Q: What does LAK on r2SCAN geometries give for an O atom (bonded to 2 Ga and 1 Zn; 2.97 Å from the defect) at an O vacancy holding two H (charge 0; as two H on metals; the missing O was bonded to 2 In and 1 Ga; nearest metals Ga at 1.9 Å, In at 2.0 Å, In at 2.5 Å, Zn at 3.1 Å and Ga at 3.4 Å) in amorphous InGaZnO₄ cooled from the melt at 3 K/ps (remark: such values missed their lab check; a learned potential made the glass)?
A: The ¹⁷O NMR quadrupolar coupling parameter C_Q is 4.65 MHz.

Task: estimate the a mean-field microkinetic model on r2SCAN+rVV10//rev-vdW-DF2 (worse than guessing on published processes) result for thermal ALD of RuSi on Ru/Si-terminated CsCl-type RuSi(110) from Ru(Me-amd)2(CO)2, then SiH4 (doses: 10 Pa for 2 s then 100 Pa for 10 s, with 5 s purges, Me-amd: N,N'-dimethylacetamidinate) (remark: this model missed its lab check; growth from the precursor alone may be false; the model has no sink for the precursor's carbon, so any that stays limits growth; no growth of RuSi, with solid Si3N4 favoured; that may be false, as this functional puts deposition too far uphill; not yet steady).
Answer: net number of Ru atoms deposited per unit area per cycle at 100 °C 0.0066 atoms/nm², net number of Si atoms deposited per unit area per cycle at 100 °C 0.0099 atoms/nm², net number of Ru atoms deposited per unit area per cycle at 300 °C 0.014 atoms/nm² and net number of Si atoms deposited per unit area per cycle at 300 °C 0.021 atoms/nm²